Computed values

polar orthorhombic (Pca21) Hf0.5Zr0.5O2 with N on 1.56% of the anion sites and F on 1.56% of the anion sites, unstressed, disorder represented by a single Hf16Zr16O62NF quasirandom cell by r²SCAN+rVV10 (remark: not checked against measurements) => Hill bulk modulus 222 GPa, Hill shear modulus 114 GPa
polar orthorhombic (Pca21) HfO2 with Nb on 6.25% of the cation sites and N on 3.12% of the anion sites, unstressed, disorder represented by a single Hf30Nb2O62N2 quasirandom cell by LDA (remark: not checked against measurements) => Hill bulk modulus 238 GPa, Hill shear modulus 120 GPa
polar orthorhombic (Pca21) HfO2 with La on 6.25% of the cation sites, Y on 6.25% of the cation sites and compensating vacancies on 3.12% of the O sites, stress-free, one quasi-random Hf28La2Y2O62 cell by HSE06 (remark: not checked against measurements) => Hill bulk modulus 207 GPa, Hill shear modulus 89 GPa
polar orthorhombic (Pca21) HfO2 with N on 3.12% of the anion sites and compensating vacancies on 1.56% of the O sites, stress-free, Hf32O61N2 cell by r2SCAN (remark: not checked against measurements) => Hill bulk modulus 225 GPa, Hill shear modulus 114 GPa
ZrO2 in the polar orthorhombic Pca2_1 structure with La replacing 12.5% and Ce replacing 6.25% of the cations, charge-balanced by vacancies on 3.12% of the O sites, unstressed, disorder represented by a single Zr26La4Ce2O62 quasirandom cell by r²SCAN+rVV10 (remark: not checked against measurements; the polar phase is strongly distorted) => Hill bulk modulus 199 GPa, Hill shear modulus 84 GPa
Si:Hf0.5Zr0.5O2, monoclinic P21/c, with Si on 3.12% of cation sites and uncompensated V_O on 1.56% of O sites, unstressed, disorder represented by a single Zr16Hf15SiO63 quasirandom cell by r²SCAN+rVV10 (remark: not checked against measurements) => Hill bulk modulus 169 GPa, Hill shear modulus 88 GPa
polar orthorhombic (Pca21) Hf0.5Zr0.5O2 with Y on 6.25% of the cation sites, Ce on 3.12% of the cation sites and compensating vacancies on 1.56% of the O sites, stress-free, one quasi-random Zr15Hf14Y2CeO63 cell by r²SCAN+rVV10 (remark: not checked against measurements) => Hill bulk modulus 212 GPa, Hill shear modulus 103 GPa
polar orthorhombic (Pca21) HfO2 with La on 3.12% of the cation sites, Al on 3.12% of the cation sites and compensating vacancies on 1.56% of the O sites, stress-free, one quasi-random Hf30LaAlO63 cell by PBEsol (remark: not checked against measurements) => Hill bulk modulus 195 GPa, Hill shear modulus 104 GPa
Te-substituted Pca2₁ HfO2, 12.5% of cation sites, unstressed, disorder represented by a single Hf28Te4O64 quasirandom cell by r²SCAN+rVV10 (remark: not checked against measurements) => Hill bulk modulus 211 GPa, Hill shear modulus 109 GPa
polar orthorhombic ZrO2 with both Sn substitution (6.25% of cation sites) and uncompensated O-site vacancies (3.12% of O sites), unstressed, disorder represented by a single Zr30Sn2O62 quasirandom cell by LDA (remark: not checked against measurements) => Hill bulk modulus 195 GPa, Hill shear modulus 98 GPa
polar orthorhombic (Pca21) HfO2 with 6.25% Si on the cation sites, the dopants filling adjacent cation planes in turn, normal to the b axis, fully relaxed Hf30Si2O64 supercell by r²SCAN+rVV10 (remark: not checked against measurements; uncertain, as one strain is very soft) => Hill bulk modulus 203 GPa, Hill shear modulus 91 GPa
polar Pca2₁ Hf0.5Zr0.5O2 with cation-site fractions of 12.5% Al and 6.25% W, unstressed, disorder represented by a single Hf13Zr13Al4W2O64 quasirandom cell by LDA (remark: not checked against measurements; uncertain, as one strain is very soft) => Hill bulk modulus 178 GPa, Hill shear modulus 94 GPa